Simulation summary

HfMn3 in No. 156 by r2SCAN+DMFT at 600 K with a fixed double counting, paramagnetic, from the conductivity under 0.5 eV → ħω_p (DMFT, σ(ω) integrated from 0 to 0.5 eV) 4.07 eV
Ba8Bi4O3 in C2 by r2SCAN+rVV10 → density 5.94 g/cm3, energy relative to competing phases 139 meV atom⁻¹, cohesive energy (E_coh) 4.18 eV/atom
CuGa5Se8 in No. 111 by r²SCAN → r2SCAN phonon thermal conductivity in the a direction at 300 K from Boltzmann transport theory 7.32 W m-1 K-1, κ_ph(300 K) parallel to b from the Peierls–Boltzmann equation at the r²SCAN level 7.32 W m-1 K-1, lattice thermal conductivity along the c axis at 300 K (BTE, r2SCAN) 4.75 W m-1 K-1, phonon mean-free-path at a normalised accumulated thermal conductivity of 0.5 at 300 K (Peierls–Boltzmann equation, r²SCAN) 97.2 nm, isotopically pure average lattice thermal conductivity at 300 K (r2SCAN, BTE) 6.60 W m-1 K-1, four-phonon contribution to the total scattering rate of heat-carrying phonons at 300 K (BTE, r2SCAN) 10.2 %
DyPd8P2 in No. 12 by r²SCAN → ρ(300 K) 27.9 μΩ cm
FeSn2 in I4/mcm, double counting: fixed, kelvin: 600 by r2SCAN+DMFT at 600 K with a fixed double counting, paramagnetic, with an assumed rate for phonons → DMFT resistivity in the paramagnetic state at 600 K 137 μΩ cm
La3RhSn in No. 62 by r²SCAN → bulk modulus 48 GPa
NaAg3O2 in Ibam by r²SCAN → optical dielectric constant calculated with r2SCAN 6.05
Sm3CuGeS7 in No. 173 by r2SCANh (remark: 4f moments left out) → net magnetic moment μ 0.00 Bohr magnetons per atom
ErSc(BO3)2 in No. 148 by r²SCAN → G-modulus 75 GPa, modulus of elasticity 195 GPa
AgCrF6 in No. 2 by r²SCAN → density 4.41 g/cm3, energy relative to competing phases -33 meV atom⁻¹, cohesive energy (E_coh) 3.67 eV/atom
Y3HfN4 in No. 65 by r²SCAN → bulk modulus 196 GPa
SrTiTeO6 in No. 149, (2-1-12) slab by r²SCAN → ionization potential (IP) 6.96 eV
Ga4SnSb2Se in No. 121 by HSE06+D3 → calculated bandgap energy 0.81 eV
ScNi2B2C in I4/mmm by r²SCAN → ω_p,mid/ω_p,max (principal values) 1, solar absorptance α_s (flat surface) 46 %, visible light transmittance of a film 10 nm thick 27 %, plasmonic figure of merit −ε′/ε″ at 633 nm 0.00, power reflection coefficient at 633 nm 53 %, absolute reflectance anisotropy between polarizations at 633 nm 0 points
Y4RuCd in No. 216 by r²SCAN → square root of the Fermi-surface average of v_F² 1.12 10⁵ m/s, Drude plasma frequency for E ∥ a 0.98 eV, plasma frequency along the b axis 0.98 eV, c-axis plasma energy ħω_p 0.98 eV
Cd2Zn2TeSe3 in No. 5 by HSEsol → calculated E_g (direct) 1.68 eV, density 5.68 g/cm3, energy relative to competing phases 26 meV atom⁻¹